## wurtzite GaN, pair made of Be on the Ga site and Zn on the Ga site, -1 charge state, S = 1/2, symmetry close to C1
HSE06 results
spin population summed over all Be atoms: 0.00 electrons
spin population summed over all Ga atoms: -0.01 electrons
spin population summed over all N atoms: 0.97 electrons
spin population summed over all Zn atoms: 0.04 electrons